formula & space group & case & observed & functional & remark & result \\
\hline
Ir1 Sn2 & #225 & - & a = 6.34 Å (cF12) & DFT (r2SCAN) & - & lattice parameter a 6.362 Å \\
Au2 Ga2 Sn1 & #194 & - & - & r²SCAN+SOC & - & calculated E$_{g}$ 0.00 eV \\
(10-11) Fe1 Rh4 Si2 surface & #166 & 6.9 Å film & - & PET-OMat-S (machine-learned potential) & - & E$_{surf}$ 1.88 J m-2 \\
Au9 Pd1 Pt2 & #123 & - & - & r²SCAN+D3(BJ)+SOC & - & DOS near E$_{F}$ (about ±0.4 eV) 0.418 states/eV per atom \\
Bi1 Pd14 Pt1 & #38 & Vac$_{Pd}$[0] center (site 5 of 7), 32-atom cell, from the pure elements & - & vdW-DF-C09 & doubtful: it includes the strain energy of another functional's geometry & E$_{f}$ 1.82 eV \\
C1 Ge3 Si2 & #156 & - & - & DFT (r2SCAN) & doubtful: it includes the strain energy of another functional's geometry & ΔH$_{f}$ 0.40 eV/atom \\
Ag1 Au5 & #38 & O$_{i}$[0] center, 36-atom cell & - & DFT (r2SCAN) & - & max. displacement of host atoms 0.244 Å \\
BeO (beryllium oxide) & #176 & (0001)-oriented surface, 4.1 Å film & - & hybrid DFT (HSE06) & - & E$_{surf}$ 1.29 J m-2 \\